Simulation summary

We ran transition-state theory on HSE06-D3(BJ)//r2SCAN+rVV10 on diethylzinc adsorbed on a full inhibitor layer of (dimethylamino)trimethylsilane (bound by SiMe3(NMe2) + H* → SiC3H9* + C2H7N; 2.5 per nm²) on amorphous HfO2 with 6.7 OH per nm² (1.19 nm² cell) (remark: not checked against measurements; one patch of a glass that a learned potential made; with estimated vibrations) and found that its Arrhenius desorption activation energy of the intact molecule at 250 °C is 0.55 eV, its lg(k_des/s⁻¹), molecular desorption, T = 150 °C is 10.4, its lg(k_des/s⁻¹), molecular desorption, T = 250 °C is 11.7 and its lg(k_des/s⁻¹), molecular desorption, T = 350 °C is 12.5.

We ran r2SCAN+rVV10 on the reaction Hf(NMe2)4 → C8H23HfN4* + H* (by C-H scission; Hf(NMe2)4 = tetrakis(dimethylamido)hafnium) at a full inhibitor layer of aniline (bound by aniline → C6H6N* + ½ H2; 3.9 per nm²) on bare (100) face of copper (cell footprint 1.01 nm²) and found that its Bader net atomic charge of the reacting Cu at the saddle point is 0.08 e, its Bader net atomic charge of the reacting C at the saddle point is 0.59 e and its Bader net atomic charge of the reacting H at the saddle point is -0.20 e.

When the reaction Mo(NtBu)2(NMe2)2 → Mo(NtBu)2(NMe2)* + NMe2* (Mo(NtBu)2(NMe2)2 = bis(tert-butylimido)bis(dimethylamido)molybdenum) at a full inhibitor layer of aniline (bound by aniline → C6H6N* + ½ H2; 2.7 per nm²) on bare (110) face of tungsten (cell footprint 1.48 nm², gas pressure set to 10 Pa) is calculated with transition-state theory on rev-vdW-DF2//r2SCAN+rVV10 (remark: not checked against measurements; with estimated vibrations), the log10 of the net rate per site in s⁻¹ at 150 °C, for this reaction in the absence of competing ones is -25.6, the log10 of the net rate per site in s⁻¹ at 250 °C, for this reaction in the absence of competing ones is -22.0 and the log10 of the net rate per site in s⁻¹ at 350 °C, for this reaction in the absence of competing ones is -19.6.

We ran transition-state theory on ωB97M-V//r2SCAN+rVV10 on the reaction O-H* + HfCp(NMe2)3 → O-Hf(C5H5)(NMe2)2* + HNMe2 (HfCp(NMe2)3 = (cyclopentadienyl)tris(dimethylamido)hafnium) at a full inhibitor layer of (dimethylamino)dimethyl(octyl)silane (bound by SiMe2(nOct)(NMe2) + H* → SiC10H23* + C2H7N; 2.8 per nm²), less one molecule per cell, on a-SiO2 with a surface OH coverage of 4.1 per nm² (cell footprint 1.45 nm², gas pressure set to 10 Pa) (remark: not checked against measurements; an unconfirmed saddle; one patch of a glass that a learned potential made; the reference layer relaxed to a lower form; the slab has a lower form; with estimated vibrations) and found that its Arrhenius activation energy of the reaction from the adsorbed state at 250 °C is 0.83 eV, its log10 of the rate constant from the adsorbed state in s⁻¹ at 250 °C is 1.3, its lg(k_rev/s⁻¹), T = 250 °C is 3.3 and its log10 of the reaction probability at 250 °C is -9.3.

We ran r2SCAN+rVV10 on the reaction O-[C3H9Si]* + InCp → O-In* + [C3H9Si]C5H5 (InCp = (cyclopentadienyl)indium) at a full inhibitor layer of (dimethylamino)trimethylsilane (bound by SiMe3(NMe2) + H* → SiC3H9* + C2H7N; 2.7 per nm²), less one molecule per cell, on a-Al2O3 with a surface OH coverage of 7.2 per nm² (cell footprint 1.11 nm²) (remark: not checked against measurements; one patch of a glass that a learned potential made; the slab has a lower form) and found that its transition-state energy relative to the separated reactants is 1.63 eV, its ETS − EIS, with the adsorbed state as initial state (IS) is 2.51 eV, its energy of the adsorbed products relative to the separated reactants is 1.10 eV and its reaction energy between isolated reactants and isolated products is 1.85 eV.

We ran transition-state theory on rev-vdW-DF2//r2SCAN+rVV10 on the reaction Ru(tmm)(CO)3 → Ru(tmm)(CO)2* + CO* (Ru(tmm)(CO)3 = tricarbonyl(trimethylenemethane)ruthenium) at a full inhibitor layer of butanethiol (bound by BuSH → C4H9S* + H*; 2.5 per nm²) on pristine (100) surface of TiC (cell footprint 1.21 nm², gas pressure set to 10 Pa) (remark: not checked against measurements; an unconfirmed saddle; the product can fall back, so it assumes a further step that takes 1 s; with estimated vibrations) and found that its log10 of the net rate per site in s⁻¹ at 150 °C, for this reaction in the absence of competing ones is -12.1, its log10 of the net rate per site in s⁻¹ at 250 °C, for this reaction in the absence of competing ones is -12.7 and its log10 of the net rate per site in s⁻¹ at 350 °C, for this reaction in the absence of competing ones is -13.1.

We ran RPBE//r2SCAN+rVV10 on the reaction Ru(EtCp)(NC4H4) → C11H12NRu* + H* (by C-H scission, on the surface's metal atoms; Ru(EtCp)(NC4H4) = (ethylcyclopentadienyl)(pyrrolyl)ruthenium) on pristine (100) surface of TiN (cell footprint 1.16 nm²) (remark: r2SCAN+rVV10 missed its lab check on barriers; a lower, reacted state exists; a structure isn't fully relaxed) and found that its ETS − EIS, with the adsorbed state as initial state (IS) is 1.78 eV.

When the reaction Ru(C5H5)(CO)2* + H2 → RuH(CO)2* + CpH on amorphous WO3 with 4.1 OH per nm² (a model of tungsten's native oxide), carrying the product of O-H* + RuCpEt(CO)2 → O-Ru(C5H5)(CO)2* + C2H6 (cell footprint 1.46 nm², gas pressure set to 10 Pa) is calculated with transition-state theory on optB88-vdW//r2SCAN+rVV10 (remark: not checked against measurements; a lower path may exist; one patch of a glass that a learned potential made; the precursor's own reaction is doubtful), the log10 of the rate constant from the adsorbed state in s⁻¹ at 250 °C is -3.8.

We ran transition-state theory on optB88-vdW//r2SCAN+rVV10 on the reaction O-H* + Ru(EtCp)2 → O-Ru(EtCp)* + EtCpH (Ru(EtCp)2 = bis(ethylcyclopentadienyl)ruthenium) at a full inhibitor layer of 3-hexyne (bound by hexyne + H* → C6H11*; 2.7 per nm²), less one molecule per cell, on Mo native oxide, modeled as a-MoO3 with 4.1 OH/nm² (cell footprint 1.46 nm², gas pressure set to 10 Pa) (remark: not checked against measurements; an unconfirmed saddle; one patch of a glass that a learned potential made; with estimated vibrations) and found that its log10 of the rate constant from the adsorbed state in s⁻¹ at 250 °C is -5.0.

When (cyclopentadienyl)tris(dimethylamido)hafnium adsorbed on hydroxylated rutile SnO2(110), with 4.7 terminal OH and 4.7 bridging OH per nm² (1.29 nm² cell) is calculated with HSE06-D3(BJ)//r2SCAN+rVV10 (remark: not checked against measurements; an electron probably moves on adsorption; sensitive to the slab's thickness), the ΔE_ads for the molecularly adsorbed state (negative = stable) is -1.01 eV.

When the reaction [C4H6O2]H* + RuO4 → [C4H6O2]ORuO2(OH)* at a full inhibitor layer of butanoic acid (bound by nPrCOOH → C4H7O2* + ½ H2; 6.3 per nm²), less one molecule per cell, on bare Ru(0001) (1.57 nm² cell, gas at 10 Pa) is calculated with transition-state theory on r2SCAN+rVV10 (remark: not checked against measurements; an unconfirmed saddle; the adsorbed precursor is ionized, so this holds only at about one per cell; with estimated vibrations), the log10 of the first-order pre-exponential factor for reaction of the adsorbed species in s⁻¹ at 250 °C is 10.9 and the log10 of the rate constant from the adsorbed state in s⁻¹ at 250 °C is -3.9.

We ran r2SCAN+rVV10 on the reaction Ru(dmpd)* + H2 → RuH* + Hdmpd on amorphous Ta2O5 with an OH density of 4.7 nm⁻² and an adsorbed O-Ru(dmpd)* left by O-H* + Ru(dmpd)2 with loss of Hdmpd (cell footprint 1.27 nm²) (remark: not checked against measurements; one patch of a glass that a learned potential made; the precursor's own reaction is doubtful; the reference surface relaxed to a lower form; the slab has a lower form) and found that its energy of the adsorbed products relative to the separated reactants is -0.29 eV, its reaction energy between isolated reactants and isolated products is 2.97 eV, its ΔE, separated reactants → separated products, annealed surface is 2.21 eV and its energy required to desorb the gaseous product is 3.26 eV.